Relaxed structures from a DFT study of P on Sb's site at the Sb core of the 30° Shockley partial in GaSb (F-43m)

They can include metastable forms and reference structures, such as a clean host or a free molecule. Learned potentials proposed many of the starting structures, and made any amorphous part.

The defect in the dipole's cell (Ga288PSb287, charge -2), relaxed in r2SCAN:
576
Lattice="23.1983 -21.2788 1.0439 21.9976 21.2788 -0.9209 0 0 17.3492" pbc="T T T"
Sb 13.52 10.177 -0.39
Ga 16.044 11.053 -0.25
Ga 31.11 11.141 -0.309
Sb 18.589 6.615 -0.199
Sb 26.141 6.642 -0.164
Ga 21.1 7.5 -0.163
Ga 28.636 7.541 -0.221
Sb 21.085 10.16 -0.176
Sb 28.621 10.2 -0.224
Ga 23.593 11.048 -0.169
Sb 16.073 13.718 -0.219
Ga 26.112 14.599 -0.16
Ga 18.633 3.952 -0.128
Ga 26.202 3.986 -0.108
Sb 23.607 13.706 -0.13
Ga 18.597 14.596 -0.143
Sb 18.665 17.253 -0.053
Sb 26.159 17.253 -0.081
Ga 23.83 0.437 0.046
Ga 21.191 18.151 -0.024
Sb 13.777 -0.516 0.142
Ga 16.271 0.392 0.073
Ga 13.791 -3.185 0.318
Ga 29.061 -3.095 0.262
Sb 31.694 -7.505 0.431
Sb 34.228 -3.877 0.432
Ga 34.212 -6.564 0.533
Ga 11.565 -6.434 0.513
P 11.539 -4.018 0.511
Sb 9.114 -7.491 0.647
Ga 6.67 -3.151 0.774
Ga 36.775 -3.035 0.929
Sb 6.838 -0.484 0.926
Ga 4.372 0.447 1.023
Sb 44.579 -0.461 1.19
Ga 42.11 0.448 1.252
Sb 4.599 3.106 1.305
Sb 36.932 -0.388 1.408
Ga 7.154 3.967 1.381
Sb 7.193 6.635 1.48
Ga 37.316 4.062 1.623
Sb 37.354 6.701 1.658
Ga 9.727 7.492 1.684
Sb 12.319 3.018 1.825
Sb 34.83 3.226 1.825
Ga 32.361 7.584 1.796
Sb 32.342 10.223 1.827
Ga 12.258 11.095 1.751
Ga 14.829 3.941 1.95
Sb 14.799 6.612 1.862
Sb 29.888 6.647 1.935
Sb 17.309 10.168 1.932
Ga 29.945 3.991 2.002
Sb 22.372 6.623 2.012
Ga 17.315 7.504 1.953
Ga 24.873 7.509 2.004
Sb 24.849 10.162 1.994
Ga 19.825 11.05 1.989
Ga 27.348 11.052 1.954
Sb 19.847 13.711 2.029
Sb 27.345 13.7 1.994
Ga 22.36 14.599 2.047
Sb 32.518 -0.434 2.128
Sb 19.93 3.085 2.06
Sb 27.461 3.093 2.063
Ga 22.431 3.968 2.072
Sb 22.421 17.257 2.137
Ga 24.935 18.157 2.112
Sb 17.584 -0.452 2.248
Sb 25.129 -0.453 2.206
Ga 20.072 0.433 2.213
Ga 27.619 0.438 2.164
Ga 12.466 0.379 2.271
Sb 20.265 -18.166 2.384
Ga 22.773 -17.27 2.351
Sb 22.838 -14.613 2.431
Ga 25.351 -13.729 2.444
Ga 22.827 -6.641 2.437
Sb 15.191 -4 2.448
Sb 22.761 -3.987 2.365
Ga 17.685 -3.103 2.361
Ga 25.264 -3.106 2.371
Ga 17.85 -13.703 2.493
Sb 17.853 -11.054 2.518
Sb 25.372 -11.069 2.473
Ga 20.352 -10.175 2.473
Ga 27.89 -10.193 2.52
Sb 20.326 -7.522 2.452
Sb 27.879 -7.532 2.492
Ga 15.301 -6.644 2.529
Sb 30.351 -3.979 2.474
Ga 32.861 -3.052 2.528
Ga 12.83 -10.149 2.616
Sb 12.8 -7.493 2.626
Ga 30.394 -6.641 2.573
Ga 10.424 -3.195 2.55
Sb 32.945 -11.102 2.683
Sb 35.479 -7.502 2.738
Ga 34.806 0.712 2.658
Ga 7.838 -6.686 2.841
Sb 7.92 -4.058 2.886
Ga 38.012 -6.653 2.982
Sb 38.067 -3.991 3.072
Ga 8.108 0.402 3.104
Ga 40.619 -3.127 3.169
Sb 3.095 -0.451 3.184
Ga 0.612 0.448 3.263
Sb 40.881 -0.471 3.405
Sb 10.419 -0.719 3.463
Ga 38.417 0.395 3.508
Sb 8.406 3.046 3.557
Sb 38.539 3.087 3.732
Ga 36.104 7.597 3.831
Ga 10.97 3.869 3.916
Sb 10.989 6.565 3.892
Sb 13.517 10.174 3.948
Ga 33.625 4.183 3.984
Sb 33.588 6.791 3.977
Ga 13.507 7.49 4.002
Ga 31.092 11.063 4.028
Sb 18.597 6.627 4.137
Ga 28.632 7.521 4.112
Sb 28.599 10.169 4.112
Ga 16.038 11.057 4.088
Sb 16.063 13.726 4.122
Sb 16.15 3.066 4.154
Sb 31.208 3.099 4.154
Ga 18.65 3.97 4.209
Ga 26.196 3.97 4.226
Sb 26.138 6.625 4.169
Ga 21.107 7.509 4.173
Sb 21.09 10.167 4.159
Ga 23.598 11.054 4.167
Sb 23.611 13.711 4.205
Ga 18.589 14.598 4.201
Ga 26.116 14.605 4.177
Sb 26.189 17.261 4.246
Ga 31.275 0.416 4.306
Sb 23.705 3.084 4.251
Sb 18.649 17.257 4.298
Ga 21.173 18.154 4.319
Sb 21.374 -0.451 4.378
Sb 28.807 -0.453 4.386
Ga 16.34 0.414 4.428
Ga 23.862 0.431 4.362
Sb 24.01 -18.165 4.51
Ga 26.539 -17.275 4.523
Sb 18.978 -3.988 4.533
Ga 21.476 -3.104 4.513
Sb 13.864 -0.471 4.471
Ga 19.024 -17.271 4.571
Sb 19.086 -14.613 4.642
Sb 26.604 -14.614 4.613
Ga 21.588 -13.726 4.608
Sb 21.602 -11.069 4.637
Ga 24.109 -10.185 4.637
Sb 24.089 -7.529 4.615
Ga 26.6 -6.653 4.644
Ga 19.065 -6.638 4.617
Sb 26.54 -3.997 4.563
Ga 29.046 -3.099 4.605
Ga 29.132 -13.738 4.682
Sb 29.16 -11.069 4.705
Ga 16.6 -10.172 4.694
Sb 16.574 -7.527 4.679
Ga 13.992 -3.123 4.653
Sb 14.101 -11.042 4.763
Ga 31.685 -10.184 4.824
Sb 31.698 -7.504 4.768
Sb 11.545 -4.093 4.813
Sb 34.245 -3.879 4.767
Ga 11.598 -6.715 4.873
Ga 34.219 -6.566 4.867
Sb 9.092 -7.577 4.982
Ga 6.705 -3.109 5.093
Ga 36.816 -3.078 5.246
Ga 34.892 0.708 5.171
Sb 6.792 -0.441 5.261
Ga 4.329 0.45 5.384
Sb 44.53 -0.455 5.542
Ga 42.048 0.447 5.628
Sb 4.584 3.108 5.647
Sb 37.172 -0.458 5.691
Ga 7.138 3.972 5.712
Sb 7.188 6.638 5.817
Ga 37.341 4.072 5.909
Sb 37.36 6.71 5.974
Ga 9.723 7.491 6.022
Sb 34.871 3.206 6.073
Ga 12.256 11.095 6.088
Sb 12.312 2.998 6.165
Sb 14.796 6.604 6.199
Ga 32.352 7.58 6.185
Sb 32.342 10.213 6.19
Ga 14.832 3.93 6.28
Ga 29.934 3.987 6.303
Sb 22.376 6.625 6.348
Sb 29.879 6.641 6.276
Ga 17.314 7.499 6.289
Ga 24.876 7.506 6.337
Sb 17.308 10.163 6.266
Sb 24.845 10.159 6.331
Ga 19.826 11.045 6.325
Ga 27.343 11.04 6.293
Sb 27.338 13.688 6.331
Sb 32.741 -0.374 6.41
Sb 19.945 3.088 6.395
Sb 27.452 3.089 6.403
Ga 22.442 3.971 6.41
Sb 19.848 13.704 6.362
Ga 22.36 14.595 6.382
Ga 24.939 18.152 6.437
Ga 20.138 0.439 6.543
Ga 27.57 0.434 6.543
Sb 22.425 17.251 6.463
Sb 17.672 -0.461 6.568
Sb 25.095 -0.459 6.565
Sb 20.25 -18.164 6.726
Ga 22.763 -17.269 6.692
Sb 22.751 -3.99 6.697
Ga 17.752 -3.113 6.717
Ga 25.254 -3.111 6.706
Ga 12.581 0.369 6.667
Sb 22.831 -14.611 6.771
Ga 17.856 -13.702 6.823
Ga 25.346 -13.724 6.781
Sb 25.371 -11.064 6.811
Ga 20.352 -10.174 6.808
Sb 20.325 -7.522 6.789
Sb 27.886 -7.52 6.83
Ga 22.824 -6.643 6.775
Sb 15.274 -4.016 6.797
Sb 30.371 -3.956 6.807
Ga 32.887 -3.012 6.849
Sb 17.854 -11.055 6.853
Ga 27.89 -10.184 6.862
Ga 15.328 -6.665 6.862
Ga 30.405 -6.624 6.907
Sb 32.943 -11.104 7.021
Ga 12.863 -10.246 6.975
Sb 12.864 -7.622 6.987
Sb 35.473 -7.502 7.08
Ga 10.341 -3.283 7.076
Ga 7.833 -6.712 7.168
Ga 38.003 -6.65 7.332
Sb 7.837 -4.075 7.253
Sb 38.048 -3.984 7.439
Ga 40.594 -3.112 7.52
Sb 3.055 -0.456 7.52
Ga 7.944 0.444 7.5
Ga 0.597 0.454 7.587
Sb 10.311 -0.693 7.704
Sb 40.761 -0.445 7.788
Ga 38.276 0.496 7.938
Sb 8.397 3.065 7.898
Sb 38.504 3.159 8.084
Sb 10.986 6.562 8.229
Ga 36.118 7.544 8.182
Ga 10.984 3.867 8.261
Ga 33.637 4.011 8.298
Sb 33.625 6.665 8.305
Ga 13.508 7.49 8.337
Sb 13.517 10.172 8.284
Ga 16.042 11.05 8.424
Ga 31.08 11.079 8.365
Sb 16.165 3.077 8.486
Sb 31.17 3.121 8.483
Ga 18.665 3.975 8.542
Sb 18.603 6.632 8.473
Sb 26.131 6.627 8.51
Ga 21.112 7.511 8.51
Ga 28.625 7.511 8.453
Sb 21.089 10.167 8.498
Sb 28.597 10.161 8.45
Ga 23.595 11.05 8.505
Sb 16.07 13.716 8.455
Sb 23.603 13.707 8.545
Ga 18.594 14.594 8.531
Ga 26.107 14.594 8.515
Ga 31.396 0.478 8.554
Sb 23.709 3.085 8.592
Ga 26.199 3.975 8.567
Sb 26.144 17.248 8.596
Sb 18.665 17.253 8.621
Sb 21.37 -0.454 8.74
Sb 28.902 -0.446 8.688
Ga 16.449 0.435 8.723
Ga 23.847 0.432 8.721
Ga 21.191 18.149 8.653
Sb 24.007 -18.162 8.848
Sb 14.003 -0.487 8.786
Ga 19.017 -17.264 8.916
Ga 26.532 -17.265 8.863
Ga 21.581 -13.721 8.948
Sb 19.01 -3.997 8.894
Sb 26.54 -3.987 8.9
Ga 21.498 -3.107 8.863
Ga 29.053 -3.096 8.936
Sb 19.076 -14.606 8.985
Sb 26.6 -14.607 8.95
Ga 29.13 -13.742 9.024
Sb 21.599 -11.063 8.977
Sb 29.159 -11.072 9.044
Ga 16.601 -10.19 9.037
Ga 24.107 -10.181 8.976
Sb 16.581 -7.541 9.025
Sb 24.091 -7.523 8.954
Ga 19.071 -6.648 8.963
Ga 26.603 -6.645 8.981
Ga 14.033 -3.148 8.972
Sb 14.114 -11.099 9.133
Sb 31.692 -7.503 9.107
Sb 34.227 -3.874 9.107
Ga 31.683 -10.183 9.161
Ga 11.618 -6.816 9.176
Ga 34.211 -6.562 9.208
Sb 11.62 -4.208 9.178
Sb 9.084 -7.571 9.32
Ga 6.639 -3.125 9.454
Ga 36.776 -3.032 9.604
Sb 6.672 -0.452 9.636
Ga 4.23 0.468 9.729
Sb 44.553 -0.46 9.864
Ga 42.091 0.449 9.926
Sb 4.574 3.114 9.987
Sb 36.937 -0.385 10.082
Ga 7.141 3.96 10.071
Sb 7.186 6.63 10.161
Ga 37.316 4.066 10.308
Sb 37.351 6.706 10.352
Ga 9.723 7.487 10.362
Ga 12.256 11.093 10.424
Sb 12.36 3.023 10.499
Sb 34.829 3.227 10.502
Sb 14.81 6.625 10.533
Ga 32.359 7.57 10.473
Sb 32.345 10.205 10.502
Ga 14.863 3.96 10.617
Sb 29.886 6.637 10.612
Ga 17.326 7.512 10.627
Sb 17.313 10.173 10.607
Ga 27.346 11.047 10.627
Sb 10.359 -0.698 10.7
Sb 19.943 3.09 10.735
Sb 27.458 3.089 10.74
Ga 22.44 3.972 10.748
Ga 29.943 3.983 10.68
Sb 22.376 6.626 10.687
Ga 24.876 7.509 10.68
Sb 24.847 10.162 10.67
Ga 19.829 11.053 10.664
Sb 19.845 13.712 10.704
Sb 27.345 13.695 10.666
Ga 22.358 14.598 10.724
Sb 32.518 -0.432 10.805
Ga 27.616 0.435 10.846
Sb 22.421 17.253 10.816
Ga 24.935 18.152 10.8
Sb 17.652 -0.458 10.927
Sb 25.125 -0.455 10.893
Ga 12.737 0.406 10.92
Ga 20.121 0.44 10.897
Ga 22.764 -17.266 11.029
Sb 20.257 -18.164 11.06
Sb 22.831 -14.609 11.107
Ga 25.345 -13.724 11.121
Sb 25.368 -11.066 11.149
Sb 20.327 -7.521 11.137
Ga 22.827 -6.641 11.118
Sb 15.28 -4.015 11.143
Sb 22.756 -3.987 11.052
Sb 30.347 -3.978 11.149
Ga 17.756 -3.111 11.059
Ga 25.26 -3.108 11.052
Ga 17.849 -13.703 11.174
Sb 17.851 -11.055 11.203
Ga 20.35 -10.174 11.153
Ga 27.886 -10.192 11.2
Sb 27.876 -7.53 11.169
Ga 15.326 -6.665 11.199
Ga 30.391 -6.639 11.248
Ga 32.858 -3.051 11.202
Ga 12.863 -10.243 11.323
Sb 12.86 -7.617 11.339
Ga 10.371 -3.28 11.34
Ga 34.809 0.712 11.334
Sb 32.943 -11.106 11.357
Sb 35.477 -7.503 11.412
Ga 7.841 -6.696 11.513
Sb 7.859 -4.057 11.582
Ga 38.011 -6.654 11.656
Sb 38.067 -3.991 11.745
Ga 40.619 -3.128 11.845
Ga 8.108 0.395 11.754
Sb 3.017 -0.457 11.882
Ga 0.555 0.453 11.951
Sb 40.882 -0.473 12.087
Ga 38.418 0.394 12.188
Sb 8.447 3.034 12.225
Sb 38.538 3.085 12.413
Ga 36.104 7.598 12.541
Ga 11.011 3.866 12.601
Sb 10.997 6.563 12.562
Sb 13.518 10.176 12.622
Ga 33.625 4.183 12.663
Sb 33.588 6.792 12.659
Ga 13.514 7.494 12.675
Ga 31.094 11.068 12.695
Sb 16.157 3.081 12.829
Sb 31.208 3.1 12.833
Sb 18.602 6.631 12.812
Sb 26.138 6.626 12.846
Ga 21.111 7.512 12.848
Ga 28.632 7.523 12.787
Sb 21.093 10.169 12.835
Sb 28.601 10.171 12.785
Ga 16.04 11.059 12.764
Ga 23.6 11.056 12.843
Sb 16.063 13.727 12.797
Ga 26.118 14.608 12.85
Sb 23.704 3.085 12.931
Ga 18.659 3.974 12.882
Ga 26.196 3.971 12.904
Sb 23.614 13.713 12.88
Ga 18.589 14.597 12.877
Sb 26.2 17.263 12.938
Ga 31.276 0.417 12.984
Sb 18.649 17.256 12.974
Ga 21.173 18.152 12.998
Sb 28.808 -0.452 13.066
Sb 21.367 -0.45 13.084
Ga 16.359 0.431 13.057
Ga 23.857 0.433 13.053
Sb 24 -18.163 13.187
Ga 26.53 -17.267 13.209
Sb 26.54 -3.995 13.242
Ga 21.48 -3.103 13.211
Sb 13.899 -0.473 13.152
Ga 19.022 -17.27 13.251
Sb 19.084 -14.613 13.323
Sb 26.599 -14.609 13.29
Ga 21.586 -13.725 13.287
Sb 21.601 -11.068 13.316
Ga 24.108 -10.185 13.316
Sb 24.089 -7.528 13.295
Ga 26.599 -6.651 13.322
Ga 19.065 -6.636 13.306
Sb 18.982 -3.985 13.255
Ga 14.008 -3.134 13.298
Ga 29.046 -3.098 13.282
Ga 29.132 -13.745 13.367
Sb 29.16 -11.074 13.381
Ga 16.598 -10.167 13.381
Sb 16.573 -7.522 13.372
Sb 31.697 -7.505 13.441
Sb 34.245 -3.88 13.44
Sb 14.101 -11.04 13.504
Ga 31.684 -10.185 13.498
Ga 11.601 -6.709 13.493
Ga 34.218 -6.568 13.542
Sb 11.565 -4.084 13.56
Sb 9.096 -7.572 13.655
Ga 6.715 -3.1 13.808
Ga 34.894 0.705 13.848
Ga 36.816 -3.081 13.92
Sb 6.82 -0.437 13.952
Ga 4.344 0.442 14.015
Sb 44.522 -0.457 14.242
Ga 42.043 0.445 14.317
Sb 4.592 3.099 14.315
Sb 37.173 -0.461 14.37
Ga 7.159 3.931 14.397
Sb 7.198 6.611 14.49
Ga 37.342 4.067 14.594
Sb 37.364 6.704 14.669
Ga 9.726 7.487 14.694
Sb 12.335 3.008 14.846
Sb 34.872 3.204 14.75
Ga 12.256 11.093 14.763
Sb 14.803 6.616 14.873
Ga 32.355 7.597 14.862
Sb 17.312 10.168 14.942
Sb 32.34 10.235 14.867
Sb 10.237 -0.754 14.952
Ga 14.835 3.947 14.958
Ga 29.936 3.997 14.98
Sb 22.373 6.624 15.025
Sb 29.883 6.654 14.953
Ga 17.318 7.505 14.964
Ga 24.875 7.508 15.014
Sb 24.849 10.161 15.007
Ga 19.828 11.048 15
Ga 27.348 11.049 14.967
Sb 19.852 13.706 15.038
Sb 27.342 13.696 15.002
Sb 32.744 -0.376 15.086
Sb 19.933 3.087 15.076
Sb 27.455 3.094 15.08
Ga 22.434 3.968 15.088
Ga 22.364 14.597 15.058
Sb 22.429 17.253 15.14
Ga 24.943 18.156 15.117
Sb 25.096 -0.456 15.248
Ga 20.078 0.435 15.232
Ga 27.572 0.439 15.222
Sb 17.587 -0.451 15.267
Ga 12.553 0.369 15.286
Sb 20.251 -18.167 15.403
Ga 22.763 -17.27 15.371
Sb 22.833 -14.612 15.448
Sb 22.757 -3.989 15.387
Ga 17.694 -3.101 15.418
Ga 25.259 -3.108 15.389
Ga 17.857 -13.699 15.504
Ga 25.347 -13.725 15.462
Sb 17.854 -11.051 15.537
Sb 25.373 -11.065 15.487
Ga 20.353 -10.173 15.489
Ga 27.892 -10.185 15.536
Sb 20.324 -7.521 15.473
Sb 27.889 -7.521 15.504
Ga 15.302 -6.635 15.537
Ga 22.824 -6.642 15.456
Sb 15.197 -3.989 15.515
Sb 30.374 -3.958 15.481
Ga 32.889 -3.013 15.524
Ga 30.407 -6.625 15.581
Sb 32.944 -11.107 15.692
Ga 12.832 -10.142 15.686
Sb 12.804 -7.487 15.707
Sb 35.473 -7.503 15.754
Ga 7.835 -6.695 15.843
Sb 7.913 -4.067 15.942
Ga 10.431 -3.204 15.877
Ga 38.003 -6.651 16.008
Sb 38.047 -3.986 16.113
Ga 40.593 -3.115 16.195
Sb 3.109 -0.454 16.19
Ga 8.213 0.382 16.173
Ga 0.638 0.449 16.267
Sb 40.762 -0.45 16.474
Ga 38.278 0.487 16.618
Sb 8.434 3.039 16.581
Sb 38.51 3.147 16.761
Ga 10.989 3.885 16.934
Sb 10.994 6.574 16.899
Ga 36.109 7.573 16.856
Ga 33.638 4.017 16.972
Sb 33.625 6.674 16.98
Ga 13.512 7.496 17.013
Ga 31.4 0.481 17.227
Sb 16.123 3.052 17.167
Sb 31.173 3.125 17.157
Sb 23.709 3.091 17.268
Sb 21.345 -0.45 17.413
Sb 28.909 -0.445 17.361
Sb 24.018 -18.165 17.52
Ga 26.546 -17.274 17.535
Ga 21.481 -3.102 17.539
Ga 19.02 -17.266 17.592
Sb 26.608 -14.614 17.624
Ga 21.585 -13.724 17.624
Sb 24.096 -7.525 17.629
Ga 19.055 -6.641 17.638
Sb 18.986 -3.988 17.572
Sb 26.55 -3.987 17.574
Sb 19.081 -14.609 17.66
Ga 29.139 -13.748 17.69
Sb 21.605 -11.066 17.651
Sb 29.163 -11.076 17.713
Ga 16.594 -10.17 17.712
Ga 24.112 -10.183 17.652
Sb 16.559 -7.521 17.7
Ga 26.607 -6.646 17.655
Sb 14.099 -11.058 17.808
Ga 31.685 -10.186 17.834
